β-Si3N4(0001) slab with 6.0 NH2 and 6.0 NH surface sites per nm², reaction N-Zr(NH2)(NMe2)2* + NH3 → N-Zr(NH2)2(NMe2)* + HNMe2 (co-reactant's ligand exchange; following N-H* + Zr(NMe2)4 → N-Zr(NMe2)3* + HNMe2 and then N-Zr(NMe2)3* + NH3 → N-Zr(NH2)(NMe2)2* + HNMe2; the grafted Zr is bonded to one NH and one NH2 of the surface), 1.50 nm² cell by HSE06-D3(BJ)//r2SCAN+rVV10 with a CCSD(T) cluster correction (remark: not checked against measurements; includes a rearrangement of the surface) -> adsorption energy E_ads of the reactant (negative = exothermic) -0.54 eV
amorphous In-Zn-O with In:Zn = 1:5, H atom (neighbours Zn at 1.71 Å (which has 3 O), Zn at 1.80 Å (2 O), Zn at 1.86 Å (3 O); nearest O at 2.71 and 2.73 Å) at an O vacancy holding two H (charge 0; as two H on metals; the missing O was bonded to 4 Zn; nearest metals Zn at 1.7 Å, Zn at 2.0 Å, Zn at 2.1 Å, Zn at 2.6 Å and In at 3.1 Å) by HSE06 on r2SCAN geometries (remark: such values missed their lab check, which had only other elements; a learned potential made the glass) -> C_Q(²H) -0.043 MHz, ηQ 0.70